* tetragonal In₂Rh [P4/mmm, No. 123], substitutional Ru on the Rh site (Ru_Rh), 1 of 8 replaced: HSE06 (remark: doubtful: it includes the strain energy of another functional's geometry) substitution energy 0.86 eV
* monoclinic Pd₅La₃Si [C2/m, No. 12], substitutional Pt on the Pd site (Pt_Pd) (12-fold site), 1 of 20 replaced: MS-B86bl (remark: doubtful: it includes the strain energy of another functional's geometry) substitution energy -0.40 eV
* D88 pentatitanium trisilicide, substitutional Fe on the Ti site (Fe_Ti) (15-fold site), 1 of 20 replaced: SevenNet-l3i5 (machine-learned potential) substitution energy 1.47 eV
* Zr2Cu2P3 [P-1], O substituting for P (next to 4 Cu and 3 Zr), 1 in 12: PBEsol substitution energy -1.14 eV
* Cu10Sn3 [P63/m], Ga substituting for Sn, 1 in 6: PBEsol (remark: doubtful) substitution energy -0.32 eV
* Ti6Ir7Al16 [Fm-3m], Au substituting for Ir (site 1 of 2), 1 in 7: vdW-DF-cx (remark: doubtful: it includes the strain energy of another functional's geometry) substitution energy 0.80 eV
* orthorhombic InZr₃N [Cmcm, No. 63], substitutional O on the N site (O_N), 1 of 6 replaced: r2SCAN substitution energy -1.50 eV
* B2 AlIr, substitutional Li on the Al site (Li_Al), 1 of 16 replaced: HSE06 (remark: doubtful: it includes the strain energy of another functional's geometry) substitution energy -0.07 eV